{"formula": "(10-10) LaPdCd surface", "sg": "P-62m, No. 189", "case": "thickness t = 6.6 Å", "xc": "MGGAC", "E_vac − EF [eV]": 2.90}
{"formula": "PdNi4In", "sg": "F-43m", "xc": "DFT-PBEsol", "DOS within ~0.4 eV of EF [states/eV per atom]": 1.164}
{"formula": "(11-20) ZnAlSbTe surface", "sg": "R3m, No. 160", "case": "thickness t = 4.3 Å", "xc": "TM", "calculated Eg [eV]": 1.90}
{"formula": "AuCu8", "case": "(101) film, about 10 Å thick ({311} on the underlying cubic axes), with Pd for the outermost Cu", "xc": "DFT (r2SCAN)", "E_vac − EF [eV]": 4.64}
{"formula": "(110) AuAg surface", "sg": "Pmma, No. 51", "case": "thickness t = 12.2 Å", "xc": "DFT-PBEsol", "calculated Eg [eV]": 0.00}
{"formula": "(001) Co4Ni5 surface", "sg": "I4/mmm, No. 139", "case": "thickness t = 3.5 Å", "xc": "r2SCAN+rVV10", "E_vac − EF [eV]": 4.81}
{"formula": "Pd4CuGaAs", "sg": "P4/mmm, No. 123", "case": "neutral He in an interstitial position, 28-atom simulation cell", "xc": "DFT (r2SCAN)", "DOS within ~0.4 eV of EF [states/eV per atom]": 0.389}
{"formula": "(10-10) HfAuAl surface", "sg": "P-62m, No. 189", "case": "thickness t = 11.7 Å", "xc": "v2-sregTM", "DOS within ~0.2 eV of EF [states/eV per atom]": 0.636}
{"formula": "MgLaCuZn", "sg": "F-43m, No. 216", "case": "neutral Cu antisite on the Mg site, 32-atom simulation cell", "xc": "DFT (r2SCAN)", "DOS within ~0.4 eV of EF [states/eV per atom]": 0.546}
{"formula": "CoAl11", "sg": "P-3m1, No. 164", "case": "Ga substitutional on Co, 1 out of 4", "xc": "DFT (r2SCAN)", "remark": "doubtful", "net spin magnetisation per cell [μ_B]": 1.682}
{"formula": "In3GaTeSe3", "sg": "Pmn2_1, No. 31", "case": "neutral Se antisite on the Ga site, 32-atom simulation cell", "xc": "r2SCAN+D3(BJ)-ATM", "net spin magnetisation per cell [μ_B]": 1, "largest on-site spin moment [μ_B]": 0.419}
{"formula": "(100) RhNi3 surface", "sg": "Pmmn, No. 59", "case": "thickness t = 8.2 Å", "xc": "hybrid DFT (HSE06)", "calculated Eg [eV]": 0.00}